DFT results

When AuIn2SnBi (P3m1) is calculated with SevenNet-l3i5 (machine-learned potential), the C11 is 50.84 GPa, the C12 is 43.43 GPa, the C13 is 44.49 GPa, the C33 is 59.85 GPa and the C44 is 0.39 GPa.
We ran GGA-PBEsol on the (010) Ba<sub>2</sub>RuO<sub>2</sub>Se<sub>2</sub> surface (#12) (t<sub>film</sub> = 4.0 Å) and found that its E<sub>surf</sub> is 0.62 J/m².